Calculated properties

Crystal, System, Theory, Remark, "log10 of the net turnover frequency in s⁻¹ at 150 °C, neglecting competing reactions", "log10 of the net turnover frequency in s⁻¹ at 250 °C, neglecting competing reactions", "log10 of the net turnover frequency in s⁻¹ at 350 °C, neglecting competing reactions"
OH-covered wurtzite CoO(0001) (5.7 bridging OH/nm²) as a model for the native oxide on Co, "reaction [C6H6N]* + Ru(EtCp)2 → EtCp* + [C6H6N]Ru(EtCp) (Ru(EtCp)2 = bis(ethylcyclopentadienyl)ruthenium) at a full inhibitor layer of aniline (bound by aniline + OH* → C6H6N* + H2O; 3.6 per nm²), less one molecule per cell,, 1.40 nm² periodic slab, gas held at 10 Pa", transition-state theory on r²SCAN+rVV10, "not checked against measurements; from a constrained structure, not a true saddle; with estimated vibrations", -34.1, -27.0, -22.2